C5H9EuN2O8 (space group #20) | r²SCAN+rVV10 | europium 4f occupation number per atom 6.2 | barycentre of the filled part of the Eu 4f band referenced to the valence band edge Ev -0.70 eV | carbon 2p occupation number per atom 2.0 | barycentre of the filled part of the C 2p band referenced to the valence band edge Ev -5.82 eV | oxygen 2p occupation number per atom 4.7 | barycentre of the filled part of the O 2p band referenced to the valence band edge Ev -2.86 eV
La2MgIr4Ga3 (space group #115) | r²SCAN | lanthanum 5d occupation number per atom 2.0 | centroid of the occupied La 5d PDOS (EF = 0) -2.91 eV | lanthanum 4f occupation number per atom 0.2 | centroid of the occupied La 4f PDOS (EF = 0) -1.97 eV | iridium 5d occupation number per atom 8.2 | centroid of the occupied Ir 5d PDOS (EF = 0) -2.46 eV
MnNiIr2 (space group #139) | r²SCAN | manganese 3d occupation number per atom 5.6 | centroid of the occupied Mn 3d PDOS (EF = 0) -2.91 eV | nickel 3d occupation number per atom 8.7 | centroid of the occupied Ni 3d PDOS (EF = 0) -2.18 eV | iridium 5d occupation number per atom 8.0 | centroid of the occupied Ir 5d PDOS (EF = 0) -3.39 eV
La2Ir2Al (space group #15) | r²SCAN | lanthanum 5d occupation number per atom 2.1 | centroid of the occupied La 5d PDOS (EF = 0) -2.65 eV | lanthanum 4f occupation number per atom 0.2 | centroid of the occupied La 4f PDOS (EF = 0) -2.05 eV | iridium 5d occupation number per atom 8.1 | centroid of the occupied Ir 5d PDOS (EF = 0) -2.63 eV
Hf3Mn4P4 (space group #71) | r²SCAN | hafnium 5d occupation number per atom 3.3 | centroid of the occupied Hf 5d PDOS (EF = 0) -3.37 eV | manganese 3d occupation number per atom 5.9 | centroid of the occupied Mn 3d PDOS (EF = 0) -2.45 eV | phosphorus 3p occupation number per atom 3.8 | centroid of the occupied P 3p PDOS (EF = 0) -5.07 eV
K2HfBr4Cl2 (space group #12) | r²SCAN+rVV10 | potassium 3p occupation number per atom 6.0 | barycentre of the filled part of the K 3p band referenced to the valence band edge Ev -12.13 eV | hafnium 5d occupation number per atom 2.5 | bromine 4p occupation number per atom 5.5 | barycentre of the filled part of the Br 4p band referenced to the valence band edge Ev -1.39 eV | chlorine 3p occupation number per atom 5.5
La2O2Se (space group #139) | r²SCAN | lanthanum 5d occupation number per atom 1.3 | barycentre of the filled part of the La 5d band referenced to the valence band edge Ev -2.85 eV | lanthanum 4f occupation number per atom 0.2 | barycentre of the filled part of the La 4f band referenced to the valence band edge Ev -2.08 eV | oxygen 2p occupation number per atom 4.7 | barycentre of the filled part of the O 2p band referenced to the valence band edge Ev -2.74 eV
Fe9Al15O32 (space group #5) | r²SCAN+U | iron 3d occupation number per atom 6.1 | barycentre of the filled part of the Fe 3d band referenced to the valence band edge Ev -3.77 eV | aluminum 3p occupation number per atom 0.7 | barycentre of the filled part of the Al 3p band referenced to the valence band edge Ev -5.81 eV | oxygen 2p occupation number per atom 5.2 | barycentre of the filled part of the O 2p band referenced to the valence band edge Ev -4.83 eV
K2SrFeO4 (space group #82) | r²SCAN+U | potassium 3p occupation number per atom 6.0 | barycentre of the filled part of the K 3p band referenced to the valence band edge Ev -12.33 eV | iron 3d occupation number per atom 5.7 | barycentre of the filled part of the Fe 3d band referenced to the valence band edge Ev -4.55 eV | oxygen 2p occupation number per atom 5.2 | barycentre of the filled part of the O 2p band referenced to the valence band edge Ev -1.55 eV
Ba2Au3Zn6 (space group #189) | r²SCAN | barium 5p occupation number per atom 6.0 | centroid of the occupied Ba 5p PDOS (EF = 0) -13.71 eV | gold 5d occupation number per atom 9.8 | centroid of the occupied Au 5d PDOS (EF = 0) -4.89 eV | zinc 3d occupation number per atom 10 | centroid of the occupied Zn 3d PDOS (EF = 0) -7.52 eV
YbP5 (space group #11) | r²SCAN | ytterbium 5d occupation number per atom 1.9 | ytterbium 4f occupation number per atom 13.5 | centroid of the occupied Yb 4f PDOS (EF = 0) -0.99 eV | phosphorus 3p occupation number per atom 3.4 | centroid of the occupied P 3p PDOS (EF = 0) -3.84 eV
C13H19ClINO (space group #2) | r²SCAN+rVV10 | nitrogen 2p occupation number per atom 3.5 | barycentre of the filled part of the N 2p band referenced to the valence band edge Ev -8.04 eV | iodine 5p occupation number per atom 5.7 | barycentre of the filled part of the I 5p band referenced to the valence band edge Ev -0.28 eV | chlorine 3p occupation number per atom 5.1 | barycentre of the filled part of the Cl 3p band referenced to the valence band edge Ev -3.72 eV
Mg5Pt2 (space group #72) | r²SCAN | platinum 5d occupation number per atom 9.5 | centroid of the occupied Pt 5d PDOS (EF = 0) -3.41 eV
Co2SnAs (space group P21/c) | r²SCAN | arsenic 4s occupation number per atom 1.6 | centroid of the occupied As 4s PDOS (EF = 0) -12.27 eV | arsenic 4p occupation number per atom 3.6 | centroid of the occupied As 4p PDOS (EF = 0) -4.82 eV
SrLa2Mg3 (space group P4/mmm) | r²SCAN | lanthanum 5d occupation number per atom 2.8 | centroid of the occupied La 5d PDOS (EF = 0) -1.12 eV | lanthanum 4f occupation number per atom 0.1 | centroid of the occupied La 4f PDOS (EF = 0) -0.61 eV
Sr2LaPtO6 (space group #14) | r²SCAN | lanthanum 5d occupation number per atom 1.3 | centroid of the occupied La 5d PDOS (EF = 0) -2.94 eV | lanthanum 4f occupation number per atom 0.3 | centroid of the occupied La 4f PDOS (EF = 0) -1.91 eV | platinum 5d occupation number per atom 7.3 | centroid of the occupied Pt 5d PDOS (EF = 0) -4.31 eV
Rh3Ir3Pt (space group R-3) | r²SCAN | rhodium 4d occupation number per atom 8.2 | centroid of the occupied Rh 4d PDOS (EF = 0) -3.17 eV | iridium 5d occupation number per atom 7.8 | centroid of the occupied Ir 5d PDOS (EF = 0) -3.82 eV | platinum 5d occupation number per atom 8.8 | centroid of the occupied Pt 5d PDOS (EF = 0) -4.27 eV
BaMg5Sn2 (space group #71) | r²SCAN | barium 5p occupation number per atom 6.0 | centroid of the occupied Ba 5p PDOS (EF = 0) -14.32 eV | tin 5s occupation number per atom 1.8 | centroid of the occupied Sn 5s PDOS (EF = 0) -7.67 eV | tin 5p occupation number per atom 4.4 | centroid of the occupied Sn 5p PDOS (EF = 0) -2.44 eV
NiPd3Sn2 (space group Ibam) | r²SCAN | nickel 3d occupation number per atom 9.0 | centroid of the occupied Ni 3d PDOS (EF = 0) -1.87 eV | palladium 4d occupation number per atom 9.4 | centroid of the occupied Pd 4d PDOS (EF = 0) -3.43 eV | tin 5s occupation number per atom 1.4 | centroid of the occupied Sn 5s PDOS (EF = 0) -8.23 eV
perovskite NdScO3 | r²SCAN | neodymium 5d occupation number per atom 1.2 | barycentre of the filled part of the Nd 5d band referenced to the valence band edge Ev -2.12 eV | scandium 3d occupation number per atom 1.2 | barycentre of the filled part of the Sc 3d band referenced to the valence band edge Ev -2.14 eV | oxygen 2p occupation number per atom 4.9 | barycentre of the filled part of the O 2p band referenced to the valence band edge Ev -1.53 eV
LaYRhPt (space group #38) | r²SCAN | lanthanum 5d occupation number per atom 2.2 | centroid of the occupied La 5d PDOS (EF = 0) -2.66 eV | lanthanum 4f occupation number per atom 0.2 | centroid of the occupied La 4f PDOS (EF = 0) -2.17 eV | yttrium 4d occupation number per atom 1.8 | centroid of the occupied Y 4d PDOS (EF = 0) -2.43 eV
ScNi2B2C (space group #139) | r²SCAN | carbon 2p occupation number per atom 3.5 | centroid of the occupied C 2p PDOS (EF = 0) -5.28 eV
Hg2CdBr6 (space group #12) | r²SCAN+rVV10 | mercury 5d occupation number per atom 9.9 | barycentre of the filled part of the Hg 5d band referenced to the valence band edge Ev -5.71 eV | cadmium 4d occupation number per atom 10 | barycentre of the filled part of the Cd 4d band referenced to the valence band edge Ev -7.31 eV | bromine 4p occupation number per atom 5.5 | barycentre of the filled part of the Br 4p band referenced to the valence band edge Ev -1.59 eV
V2CrPt8 (space group #12) | r²SCAN | vanadium 3d occupation number per atom 3.8 | centroid of the occupied V 3d PDOS (EF = 0) -2.37 eV | chromium 3d occupation number per atom 4.9 | centroid of the occupied Cr 3d PDOS (EF = 0) -1.97 eV | platinum 5d occupation number per atom 8.9 | centroid of the occupied Pt 5d PDOS (EF = 0) -3.78 eV